compound & symmetry & case & method & remark & result \\
\hline
PtAgRh$_3$ & R3m & - & LDA & - & DOS near E$_F$ (about ±0.2 eV) 1.382 states/eV per atom \\
ZrTiSi$_2$ & Pmn2$_1$ & +1.5% strain applied along the [100] axis & PBE & - & DOS near E$_F$ (about ±0.2 eV) 0.301 states/eV per atom; strain energy per atom 2.054 meV/atom; uniaxial normal stress (compression negative) 2.795 GPa \\
Hf$_2$ZrTiN$_4$ & P2/m & (001) in-plane biaxial strain of +2% & optB88-vdW & - & DOS near E$_F$ (about ±0.2 eV) 0.396 states/eV per atom \\
FeNiCdZn & Pmm2 & (001) in-plane biaxial strain of +1.2% & PBE & - & DOS near E$_F$ (about ±0.2 eV) 0.642 states/eV per atom; Fermi-surface average of v$_F$ 3.365 10⁵ m/s; spin polarization near the Fermi level -50.58 %; highest spin moment of any atom 2.696 μB; strain energy per atom 1.879 meV/atom; average in-plane stress (tensile positive) 1.875 GPa \\
HfTi$_3$N$_4$ & Pm$\bar{3}$m & - & r2SCAN & - & DOS near E$_F$ (about ±0.2 eV) 0.405 states/eV per atom \\
PtCoNi6 & P4/mmm & - & PBEsol & - & DOS near E$_F$ (about ±0.2 eV) 1.457 states/eV per atom; spin polarization near the Fermi level -71.59 %; highest spin moment of any atom 1.770 μB \\
ZrTiMo$_2$Si$_4$ & Pmm2 & +2% strain applied along the [001] axis & PBEsol & - & DOS near E$_F$ (about ±0.2 eV) 0.633 states/eV per atom \\
BiSbTe3 & R3m & - & r2SCAN+D3(BJ) & doubtful & DOS near E$_F$ (about ±0.2 eV) 0.084 states/eV per atom \\
Au$_2$AgBi & P$\bar{6}$m2 & at the lattice parameters of Au$_2$AgSn & PBE+D3(BJ) & - & DOS near E$_F$ (about ±0.2 eV) 0.413 states/eV per atom; Fermi-surface average of v$_F$ 8.613 10⁵ m/s \\
TaWAs$_2$ & Pmm2 & (100) in-plane biaxial strain of -3.6% & optB88-vdW & - & DOS near E$_F$ (about ±0.2 eV) 0.406 states/eV per atom; Fermi-surface average of v$_F$ 4.034 10⁵ m/s; strain energy per atom 49.28 meV/atom; average in-plane stress (tensile positive) -12.60 GPa \\
Pt$_2$SSe & P$\bar{6}$m2 & - & PBEsol & - & DOS near E$_F$ (about ±0.2 eV) 0.552 states/eV per atom \\
NbWS3Te & P3m1 & - & TPSS & - & DOS near E$_F$ (about ±0.2 eV) 0.705 states/eV per atom \\
Fe$_2$Co$_4$PbSi & R$\bar{3}$m & - & PBE & doubtful & DOS near E$_F$ (about ±0.2 eV) 0.630 states/eV per atom; spin polarization near the Fermi level -25.63 % \\
Mo$_2$GeSi$_3$ & Amm2 & - & BLYP & doubtful & DOS near E$_F$ (about ±0.2 eV) 0.119 states/eV per atom \\
AgAuSn$_8$ & C222 & at the lattice parameters of NiAuSn$_8$ & PBEsol & - & DOS near E$_F$ (about ±0.2 eV) 0.434 states/eV per atom \\
hexagonal close-packed Ca & - & - & PBEsol & - & DOS near E$_F$ (about ±0.2 eV) 1.182 states/eV per atom; Fermi-surface average of v$_F$ 3.277 10⁵ m/s; total-energy difference E − E_I4/mmm -16.10 meV/atom \\
CuBi & R$\bar{3}$m & at the lattice parameters of CuIn & PBEsol & - & DOS near E$_F$ (about ±0.2 eV) 0.318 states/eV per atom; Fermi-surface average of v$_F$ 13.46 10⁵ m/s \\
CdSn$_2$CuO$_4$ & P4mm & under 1 GPa & rev-vdW-DF2 & doubtful & DOS near E$_F$ (about ±0.2 eV) 0.123 states/eV per atom \\
Mo4RuCo & R-3m & at 6 GPa & PBEsol & - & DOS near E$_F$ (about ±0.2 eV) 1.269 states/eV per atom \\
WNiGe & P4/nmm & - & RPBE & - & DOS near E$_F$ (about ±0.2 eV) 0.374 states/eV per atom \\
ThRu$_2$Ge$_2$ & I4/mmm & +0.8% strain applied along the [110] axis & PBEsol & - & DOS near E$_F$ (about ±0.2 eV) 0.485 states/eV per atom; strain energy per atom 0.857 meV/atom; uniaxial normal stress (compression negative) 1.982 GPa \\
Al2Au & I4/mcm & - & PBEsol & - & DOS near E$_F$ (about ±0.2 eV) 0.352 states/eV per atom \\
Mg$_4$As$_2$Te & P4/mmm & at the lattice parameters of Mg$_4$As$_2$Se & PBEsol & - & DOS near E$_F$ (about ±0.2 eV) 0.472 states/eV per atom \\
Ta2CrN3 & P-6m2 & at 4 GPa & PBE & - & DOS near E$_F$ (about ±0.2 eV) 0.493 states/eV per atom \\
NiRuAl$_2$ & P4/mmm & - & PBEsol & - & DOS near E$_F$ (about ±0.2 eV) 0.346 states/eV per atom; Fermi-surface average of v$_F$ 5.357 10⁵ m/s; arithmetic mean of the Voigt and Reuss shear moduli 108.7 GPa; E$_{Hill}$ 274.1 GPa; elastic tensor component C$_{11}$ 303.6 GPa; elastic tensor component C$_{12}$ 139.8 GPa \\
InBC & P6$_3$/mmc & - & r2SCAN & - & DOS near E$_F$ (about ±0.2 eV) 0.234 states/eV per atom \\
ReMoSe$_4$ & P$\bar{6}$m2 & - & LDA & - & DOS near E$_F$ (about ±0.2 eV) 0.550 states/eV per atom \\
PdAuAg$_6$ & P4/mmm & - & r2SCAN & - & DOS near E$_F$ (about ±0.2 eV) 0.220 states/eV per atom \\
Ru$_2$Co$_3$Au$_3$ & P4mm & - & MS2 & - & DOS near E$_F$ (about ±0.2 eV) 0.922 states/eV per atom; spin polarization near the Fermi level -32.89 %; highest spin moment of any atom 2.099 μB \\
NiSe & P4$_2$/mmc & +3% axial strain along [001] at fixed cross-section & r2SCAN+SOC & doubtful: the average over energy may be far from the value at the Fermi level itself, and can even change the other way & DOS near E$_F$ (about ±0.2 eV) 0.607 states/eV per atom \\
TaNb$_3$As$_2$P$_2$ & Pmm2 & - & r2SCAN & doubtful & DOS near E$_F$ (about ±0.2 eV) 0.103 states/eV per atom \\
MoAg & Cmmm & -2.4% biaxial strain in (100), no Poisson relaxation & PBEsol & - & DOS near E$_F$ (about ±0.2 eV) 0.617 states/eV per atom; Fermi-surface average of v$_F$ 6.278 10⁵ m/s; strain energy per atom 24.26 meV/atom; average in-plane stress (tensile positive) -10.61 GPa \\